At the HSE06 hybrid DFT level, a neutral Mg-on-Cu antisite in MgCu2In in P63/mmc (relative to the pure elements, supercell of 32 atoms) (remark: doubtful: it includes the strain energy of another functional's geometry) shows a ΔEf of 0.58 eV. At the HSE06 hybrid DFT level, a neutral missing Sn atom (site 2 of 3) in Sn5Ge11 in P-4m2 (32-atom supercell) shows a calculated HOMO-LUMO energy gap ΔEHL of 0.000 eV. According to DFT-LDA, Hf4RuRh3(100) surface in I4/mmm (t_film = 6.8 Å) has a WF of 4.06 eV. According to r2SCAN meta-GGA, substitutional Lu on the Sc site (12-fold site) in Sc3Zn9Al2 in C2/m (on 1 of 6 sublattice sites) has an a-axis lattice constant of 12.84 angstrom, a b of 9.154 angstrom, a c lattice constant of 4.111 angstrom, an average nearest-neighbor distance at the 12-coordinate dopant site of 3.090 angstrom and a relative change in volume per atom of 0.723 %. According to DFT (PBEsol), half-Heusler YbPtSb(110) surface (t_film = 11.5 Å) has a D(E) averaged from about 0.2 eV below to about 0.2 eV above EF of 5.565 states/eV per atom. At the DFT (PBEsol) level, Ir2CuPd in F222 shows a Debye characteristic temperature from elastic data of 365.1 K. According to DFT-LDA, Ta2Ni5(010) surface in Ibam (t_film = 10.9 Å) has a D(E) averaged from about 0.2 eV below to about 0.2 eV above EF of 0.910 states/eV per atom. At the DFT-LDA level, Ta2Ru in Fmmm (remark: doubtful: the average over energy may be far from the value at the Fermi level itself, and can even change the other way) shows a D(E) averaged from about 0.4 eV below to about 0.4 eV above EF of 0.776 states/eV per atom. According to DFT (PBEsol), MnCo3B2(110) surface in Fmm2 (t_film = 3.6 Å) has a specific surface energy of 2.96 J m⁻². According to HSE06 hybrid DFT, substitutional Pt on the Mo site in rocksaline MgMoN2 (on 1 of 8 sublattice sites) has a calculated maximum bandgap in the neighbourhood of the Fermi energy of 0.411 eV and a calculated HOMO-LUMO energy gap ΔEHL of 0.000 eV. At the DFT (PBEsol) level, TiNbCN in I41md (remark: without LO-TO splitting) shows a highest-frequency Γ mode without LO–TO splitting of 667 1/cm. At the HSE06 hybrid DFT level, a neutral missing Gd atom in hexagonal gadolinium(III) hydride in P-3c1 (24-atom supercell) shows a D(E) averaged from about 0.4 eV below to about 0.4 eV above EF of 0.072 states/eV per atom, a net spin magnetization integrated over the cell of 34.31 μ_B and a largest atomic spin magnetic moment of 6.923 μ_B. At the r2SCAN meta-GGA level, the (101) surface of TaNb2Mo3 in P4/mmm (9.1 Å film) shows a specific surface energy of 3.15 J m⁻². At the r²SCAN+rVV10 level, Sc4ZnC2Bi(11-20) surface in P-6m2 (t_film = 5.0 Å) shows a D(E) averaged from about 0.2 eV below to about 0.2 eV above EF of 0.565 states/eV per atom. According to r2SCAN meta-GGA, substitutional C on the N site in ZnHfN2 in I-42d (on 1 of 16 sublattice sites) has a ΔE_sub of 3.99 eV. At the HSE06 hybrid DFT level, La2AgSn2(100) surface in P4/mbm (t_film = 15.2 Å) shows a D(E) averaged from about 0.2 eV below to about 0.2 eV above EF of 0.546 states/eV per atom. According to HSE06+D3(BJ), Bi2CN17 in P1 (dopants on mutually distant sites) (remark: doubtful) has a calculated maximum bandgap in the neighbourhood of the Fermi energy of 1.377 eV. At the HSE06+D3 level, Mg2BrI3 in Pm shows an average interlayer spacing of 6.979 angstrom. According to HSE06 hybrid DFT, the (110) surface of La2Rh2Ga in Cmce (7.6 Å film) has a calculated band gap of 0.00 eV. At the r2SCAN meta-GGA level, W substituting for Ta in K3HfTa2O9 in P-3m1 (1 in 6) shows an a-axis lattice constant of 5.704 angstrom, a c lattice constant of 6.990 angstrom, an average nearest-neighbor distance at the 6-coordinate dopant site of 1.929 angstrom and a relative change in volume per atom of -0.796 %. According to PBEsol+D3(BJ), Ga2SiS in I-42d (remark: doubtful) has an electron band mass of 0.10 m0. According to DFT-LDA, PbGeTeO6 in P312 (remark: doubtful: it includes the strain energy of another functional's geometry) has a heat of formation of -1.66 eV/atom. At the r2SCAN meta-GGA level, the (10-11) surface of SrLa2 in P-3m1 (15.5 Å film) shows an avg. NN distance rNN of 3.677 angstrom, a slab thickness between the outermost nuclei of 13.75 angstrom and a min. internuclear distance of 3.506 angstrom. At the r2SCAN meta-GGA level, MgLaCu2(10-10) surface in P63/mmc (t_film = 7.9 Å) shows a WF of 3.02 eV. According to r2SCAN meta-GGA, Zr2Co2Al in P4/mbm has a D(E) averaged from about 0.4 eV below to about 0.4 eV above EF of 0.932 states/eV per atom. According to DFT (PBEsol), the (11-20) surface of LiLa2TaO6 in R-3 (11.3 Å film) (remark: doubtful: the cells may differ in a second way, such as a distortion that only some of them made, so their differences needn't come from the stated change) has a CBM depth below vacuum of 2.71 eV. At the r2SCAN meta-GGA level, a neutral missing In atom (site 1 of 3) in InAlPSb in Pmm2 (24-atom supercell) (remark: doubtful) shows a net spin magnetization integrated over the cell of 0.111 μ_B and a largest atomic spin magnetic moment of 0.021 μ_B. At the DFT (PBEsol) level, Pt2NiCuAl6 in Cm shows a heat of formation of -0.71 eV/atom. According to HSE06 hybrid DFT, PdGa3Sn in P21/m has a calculated band gap of 0.00 eV. According to optB88-vdW, substitutional Sb on the Ge site in Hf3Ge2 in P4/mbm (on 1 of 12 sublattice sites) has a D(E) averaged from about 0.4 eV below to about 0.4 eV above EF of 0.661 states/eV per atom. At the HSE12s level, a neutral Sb-on-As antisite (site 3 of 3) in In4Ga2As3Sb3 in Pm (24-atom supercell) shows a D(E) averaged from about 0.4 eV below to about 0.4 eV above EF of 0.039 states/eV per atom. At the mTASK level, a neutral P vacancy (site 2 of 2) in Ga2Al2P3Sb in Amm2 (32-atom cell) shows a net spin magnetization integrated over the cell of 1 μ_B and a largest atomic spin magnetic moment of 0.163 μ_B.